HSE06-D3(BJ)//r2SCAN+rVV10 predicts that the reaction Cl* + H* → HCl(g) (recombinative desorption) at neighbouring atoms of two dimers in one row (Si-Cl and Si-H) on otherwise H-covered Si(001)-2×1 under −3.0% in-plane strain (2.22 nm² cell) (remark: r2SCAN+rVV10 missed its lab check on barriers; a state with two lone dangling bonds may have a lower, spin-polarized form; the saddle may be that of another motion) has a forward activation energy of 3.02 eV, a reverse barrier from the adsorbed products of 0.01 eV and a maximum uphill energy along the full pathway through desorption, from any state to any later one of 3.20 eV.

HSE06-D3(BJ)//r2SCAN+rVV10 gives the etch step (*N)2(*NH)Si(CF3) + HCl(g) → (*N)2(*NH)SiCl + CHF3(g) (HCl replacing CF3) on β-Si₃N₄(0001) with surface group densities of 6.0 nm⁻² for NH₂ and 6.0 nm⁻² for NH (1.50 nm² cell) (remark: r2SCAN+rVV10 missed its lab check on barriers) an energy barrier from the adsorbed reactants to the transition state of 2.28 eV, an ETS (relative to separated reactants) of 2.06 eV and a reverse barrier from the adsorbed products of 3.73 eV.

rev-vdW-DF2//r2SCAN+rVV10 gives the etch step CH3Cl(g) → CH3 (on 3 Cu) + Cl (on 3 Cu) (CH3Cl breaking its C-Cl bond) on bare Cu(111) (0.88 nm² cell) (remark: not checked against measurements) an intrinsic activation energy (relative to the adsorbed reactant) of 0.76 eV, an ETS relative to the separated reactants of 0.46 eV, an energy barrier for the back reaction of 1.56 eV and an overall barrier height, max(Ej − Ei) for state j after state i of 0.76 eV.

rev-vdW-DF2//r2SCAN+rVV10 gives the reaction SiMe3(NMe2) → SiMe3* + NMe2* (dissociative adsorption) on bare Ge(100), with buckled dimers (p(2×2)) (1.28 nm² cell) (remark: r2SCAN+rVV10 missed its lab check on barriers) an activation barrier from the adsorbed state of 1.28 eV, a TS energy vs. separated reactants of 0.11 eV, an activation energy for the back reaction of 1.19 eV and an overall kinetic barrier (largest cumulative energy climb between any state and a later one) of 1.28 eV.

r2SCAN+rVV10 predicts that the reaction C2H5* → H* + C2H4(g) (β-hydride elimination; the group's β H atom goes to a surface Ge atom that is two bonds from its site) at the two atoms of one dimer (Ge-C2H5 and Ge-H) on Ge-terminated Si(001)-(2×1), clean apart from the reaction site, with Ge as the top atomic layer (2.36 nm² cell) (remark: not checked against measurements; a spin crossing wasn't calculated; a state with two lone dangling bonds may have a lower, spin-polarized form) has a forward activation energy of 1.80 eV and a reverse barrier from the adsorbed products of 0.49 eV.

HSE06-D3(BJ)//r2SCAN+rVV10 predicts that the reaction Ru(tmm)(CO)3 → Ru(tmm)(CO)2* + CO (Ru(tmm)(CO)3 = tricarbonyl(trimethylenemethane)ruthenium) on α-cristobalite SiO2(101) with 4.9 Cl per nm² (1.63 nm² cell) (remark: r2SCAN+rVV10 missed its lab check on barriers) has an Ea from the adsorbed state of 1.82 eV and an apparent activation energy relative to the separated reactants of 1.32 eV.

r2SCAN+rVV10 predicts that the reaction MoO2Cl2 → MoO2Cl* + Cl* (dissociative adsorption) on adsorbate-free InP(110) (1.47 nm² cell) (remark: this method missed its lab check on barriers) has an activation barrier from the adsorbed state of 0.04 eV, a TS energy vs. separated reactants of -1.55 eV and an activation energy for the back reaction of 0.46 eV.

HSE06-D3(BJ)//r2SCAN+rVV10 predicts that the reaction RuCpEt(CO)2 → Ru(C5H5)Et(CO)* + CO (RuCpEt(CO)2 = dicarbonyl(cyclopentadienyl)(ethyl)ruthenium) on a-TiO₂ with a surface OH coverage of 4.1 per nm² (1.46 nm² cell) (remark: r2SCAN+rVV10 missed its lab check on barriers; one patch of a glass that a learned potential made) has an Ea from the adsorbed state of 2.23 eV and an apparent activation energy relative to the separated reactants of 1.06 eV.

optB88-vdW//r2SCAN+rVV10 predicts that the reaction EtOH → OEt* + H* (by O-H scission; EtOH = ethanol) on a-Ta₂O₅ with a surface OH coverage of 4.7 per nm² (1.27 nm² cell) (remark: r2SCAN+rVV10 missed its lab check on barriers; a lower path may exist; one patch of a glass that a learned potential made; the slab has a lower form) has an Ea from the adsorbed state of 0.74 eV and an apparent activation energy relative to the separated reactants of -0.49 eV.

r2SCAN on r2SCAN+rVV10 geometries predicts that the reaction P-O + NH3 → P-NH2 + H-O of one molecule with one P-O bond in borophosphosilicate glass with three B and two P to 14 Si (modelled as Si28B6P4O75) (at one 1.57 Å bond picked as typical, with the attacked P bonded to 4 O, and the leaving O to 1 P and 1 Si at an angle of 138° to the bond) (remark: barely checked against measurements; the glass is a bond-switching model; other bonds change too; probably about 0.2 eV too low, to judge by coupled cluster on molecules; the highest of 2 saddles; the H passes by way of another atom; includes the molecule's move from another atom, where it may react more easily; a higher saddle may lie on the way) has an energy barrier relative to the most stable pre-reaction complex at the bond of 1.88 eV.

r2SCAN+rVV10 gives the reaction OH* + EtOH → OEt* + H2O (EtOH = ethanol) on a-Al₂O₃ with a surface OH coverage of 7.2 per nm² (1.11 nm² cell) (remark: this method missed its lab check on barriers; one patch of a glass that a learned potential made; the slab has a lower form) an Ea from the adsorbed state of 0.96 eV and an apparent activation energy relative to the separated reactants of -0.21 eV.

r2SCAN+rVV10 gives the reaction Ru(dmbd)(CO)3 → C9H9O3Ru* + H* (by C-H scission; Ru(dmbd)(CO)3 = tricarbonyl(2,3-dimethylbutadiene)ruthenium) on clean Co(0001) surface (0.84 nm² cell) (remark: this method missed its lab check on barriers; crowded by its periodic images) an Ea from the adsorbed state of 0.57 eV and an apparent activation energy relative to the separated reactants of -2.24 eV.

r2SCAN+rVV10 predicts that the reaction H* + H* → H2(g) (recombinative desorption) at the two atoms of one dimer (Si-H and Si-H) on otherwise clean Si(001)-2×1 with one C atom in the nearest like top site not bonded to the site (2.36 nm² cell) (remark: this method missed its lab check on barriers) has a forward activation energy of 2.47 eV and a reverse barrier from the adsorbed products of 0.39 eV.

r2SCAN+rVV10 predicts that the reaction WF6 → WF6* (between the inhibitors) at a full inhibitor layer of acetylacetone (enol) (bound by Hacac → C5H7O2* + ½ H2; 3.4 per nm²), less one molecule per cell, on bare TiN(100) slab (1.78 nm² cell) (remark: not checked against measurements; its electronic state is in doubt; the adsorbed precursor is ionized, so this holds only at about one per cell; the top may be a constrained point on the way into the layer) has an Ea from the adsorbed state of 0.24 eV.

HSE06-D3(BJ)//r2SCAN+rVV10 gives the etch step CHF3(g) → CHF2 (on 1 O) + F (on 1 Ga) (CHF3 breaking its C-F bond) on clean a-InGaZnO₄ (1.16 nm² cell) (remark: not checked against measurements; a lower path may exist; one patch of a glass that a learned potential made) an intrinsic activation energy (relative to the adsorbed reactant) of 2.18 eV, an ETS relative to the separated reactants of 1.57 eV and an energy barrier for the back reaction of 3.43 eV.

r2SCAN+rVV10 gives the reaction O-Hf(NMe2)3* → O-Hf(NMe2)(NMeCH2)* + HNMe2 (hydrogen transfer between ligands; following O-H* + Hf(NMe2)4 → O-Hf(NMe2)3* + HNMe2; the grafted Hf is bonded to two O of the surface) on monoclinic HfO₂(1̄11) ALD starting surface with 2.3 terminal hydroxyls and 2.3 bridging hydroxyls (OH) per nm² (1.31 nm² cell) (remark: not checked against measurements) a forward activation energy of 1.61 eV, a reverse barrier from the adsorbed products of 0.53 eV and a maximum uphill energy along the full pathway through desorption, from any state to any later one of 2.35 eV.

optB88-vdW//r2SCAN+rVV10 gives the reaction OH* + AcOH → OAc* + H2O (AcOH = acetic acid) on amorphous MoO₃ with an OH density of 4.1 nm⁻², as a model of native Mo oxide (1.46 nm² cell) (remark: r2SCAN+rVV10 missed its lab check on barriers; a lower path may exist; one patch of a glass that a learned potential made) an Ea from the adsorbed state of 0.67 eV and an apparent activation energy relative to the separated reactants of -0.48 eV.

ωB97M-V//r2SCAN+rVV10 predicts that the reaction O-H* + GaCl3 → O-GaCl2* + HCl (first ligand exchange) on hydroxylated wurtzite ZnO(0001) with 5.6 bridging OH/nm² (1.08 nm² cell) (remark: r2SCAN+rVV10 missed its lab check on barriers; the polar slab has an unscreened field; the saddle may be that of another motion) has an activation energy from an intermediate of 2.00 eV, a TS energy vs. separated reactants of -1.89 eV, a reverse barrier relative to an intermediate state of 1.31 eV and a maximum uphill energy along the full pathway through desorption, from any state to any later one of 2.49 eV.

rev-vdW-DF2//r2SCAN+rVV10 predicts that the reaction NH3(g) + CH3* → NH2* + CH4(g) (exchange with a surface group; the molecule's H atom bonds to the surface group's C atom, and the rest of the molecule stays on the surface) at a surface Ga atom on Al₀.₅Ga₀.₅N (101̄0) surface, otherwise clean (a neighbouring N bears H, 1.27 nm² cell) (remark: not checked against measurements; a higher saddle may lie on the way; one random arrangement of the alloy; the barrier may be largely the molecule's release from another site; the saddle covers only a later part of the step) has an activation barrier from the adsorbed state of 1.41 eV, a TS energy vs. separated reactants of -0.05 eV and a reverse barrier from the adsorbed products of 0.58 eV.

rev-vdW-DF2//r2SCAN+rVV10 gives the reaction RuO4 → RuO4 (which only trades O with the surface, and is left with no bond to it) on amorphous WO₃ with an OH density of 4.1 nm⁻², as a model of native W oxide (1.46 nm² cell) (remark: r2SCAN+rVV10 missed its lab check on barriers; one patch of a glass that a learned potential made; the saddle covers only part of the step; the saddle may be that of another motion) an Ea from the adsorbed state of 1.11 eV and an apparent activation energy relative to the separated reactants of 0.62 eV.

optB88-vdW//r2SCAN+rVV10 predicts that the reaction SiMe2(NMe2)2 → C6H17N2Si* + H* (by C-H scission; SiMe2(NMe2)2 = bis(dimethylamino)dimethylsilane) on clean W(110) surface (1.13 nm² cell) (remark: r2SCAN+rVV10 missed its lab check on barriers) has an Ea from the adsorbed state of 0.34 eV and an apparent activation energy relative to the separated reactants of -1.27 eV.

rev-vdW-DF2//r2SCAN+rVV10 gives the reaction Mg(C5H5)2(g) + NH2* → NH(MgC5H5)* + C5H6(g) (exchange with a surface group; the two bonds swap partners) at a surface Ga atom on In₀.₂₅Ga₀.₇₅N (101̄0) surface, otherwise clean (a neighbouring N bears H, 1.39 nm² cell) (remark: not checked against measurements; a higher saddle may lie on the way; a lower path may exist; crowded by its periodic images; one random arrangement of the alloy; the saddle covers only a later part of the step) a ΔE‡ (from the start of the path) of 1.61 eV, a TS energy vs. separated reactants of -0.85 eV and a reverse barrier from the adsorbed products of 0.49 eV.